DFT results

Formula	Space group	Functional	Remark	Result
orthorhombic Te₂W	-	r2SCAN+rVV10	-	bulk resistivity times mean free path along the axis where the product is largest 403 ×10⁻¹⁶ Ω m²
As2S3O12	P21/c	r2SCAN+rVV10	-	effective mass of electrons 2.40 m_0
Br₂Cs₃F₆Sb	C2/m	DFT-HSE06	-	calculated minimum vertical gap between the valence and conduction bands 3.84 eV; calculated fundamental gap including spin–orbit effects 3.72 eV; calculated minimum direct band gap with spin-orbit coupling 3.72 eV
AgCo₄NiS₈	F4̄3m	DFT-HSE06	-	calculated band gap 0.0 eV
MgPd₄Sb	C2/m	DFT-r2SCAN	-	interband contribution to ε2 at 3 eV 9.6; interband contribution to ε2 at 5 eV 5.1
Dy₂K₃PrTe₆	C2/m	r2SCAN+rVV10	4f levels left out	calculated band gap 1.5 eV
KSnH	P21/m	r2SCAN+rVV10	-	m* of holes at 7° from the normal to (001) 0.25 m_0; hole effective mass along b 1.5 m_0; mh at 7° to [100] 6.9 m_0
CoPt₂Sc₈	C2/m	DFT-r2SCAN	-	shear modulus μ 34.0 GPa; Young's modulus E 89.7 GPa; negative ratio of transverse to axial strain 0.32; ρ 6.02 g/cm³; bulk modulus under hydrostatic loading 81.5 GPa; universal anisotropy factor AU 0.26
F₆PdSc	P1̄	DFT-r2SCAN	-	largest local spin moment inside an integration sphere 0.63 Bohr magnetons
C₂H₅K₂NO₅S₂	P2₁/c	r2SCAN+rVV10	-	shortest N–H bond length 1.03 Å; shortest C–H bond length 1.09 Å; shortest C–O bond length 1.25 Å; shortest O–S bond length 1.48 Å; closest S–S contact distance 2.02 Å; shortest K–O bond length 2.56 Å
HfMgO₄Zn	Imma	r2SCAN + SOC	-	valence-band spin-splitting energy 0.00 meV; k-linear spin-splitting coefficient of the valence band 0.00 eV Å; conduction-band spin splitting 0.00 meV; k-linear conduction-band spin-splitting coefficient 0.00 eV Å
ordered PdGe₀.₇₅Si₀.₂₅	Pm	DFT-r2SCAN	-	shortest Pd–Si bond length 2.42 Å; shortest Pd–Ge bond length 2.49 Å